First-principles data

We ran DFT (r2SCAN) on Co2MnSe4 in C2/m (at 300 K) and found that its frequency below which heat is carried in 100 nm grains (50%) is 77 cm-1 and its frequency below which heat is carried in 100 nm grains (90%) is 150 cm-1.
We ran r²SCAN+U on Mg6MnO8 in Fm-3m, No. 225 (evaluated at temperature T = 300 K) and found that its frequency below which heat is carried in 100 nm grains (50%) is 162 cm-1 and its frequency below which heat is carried in 100 nm grains (90%) is 429 cm-1.
We ran DFT (r2SCAN) on N2OSr3Zn in P4/mmm, No. 123 (evaluated at temperature T = 600 K) and found that its frequency below which heat is carried in 100 nm grains (50%) is 88 cm-1 and its frequency below which heat is carried in 100 nm grains (90%) is 273 cm-1.
We ran DFT (r2SCAN) on β-magnesium arsenide (evaluated at temperature T = 300 K) and found that its frequency below which heat is carried in 100 nm grains (50%) is 81 cm-1 and its frequency below which heat is carried in 100 nm grains (90%) is 219 cm-1.
When SrAl2S4 (strontium thioaluminate) in Cccm, No. 66 (evaluated at temperature T = 300 K) is calculated with DFT (r2SCAN), the frequency below which heat is carried in 100 nm grains (50%) is 115 cm-1 and the frequency below which heat is carried in 100 nm grains (90%) is 276 cm-1.
We ran DFT (r2SCAN) on Ca3H2Pb in Cmcm, No. 63 (evaluated at temperature T = 300 K) and found that its frequency below which heat is carried in 100 nm grains (50%) is 51 cm-1 and its frequency below which heat is carried in 100 nm grains (90%) is 208 cm-1.
When Be3Ge3Mn4O12S in P-43n, No. 218 (evaluated at temperature T = 600 K) is calculated with r²SCAN+U, the frequency below which heat is carried in 100 nm grains (50%) is 59 cm-1 and the frequency below which heat is carried in 100 nm grains (90%) is 145 cm-1.
We ran r²SCAN+U on YCrTiO5 in Pbam (at 300 K) and found that its frequency below which heat is carried in 100 nm grains (50%) is 92 cm-1 and its frequency below which heat is carried in 100 nm grains (90%) is 320 cm-1.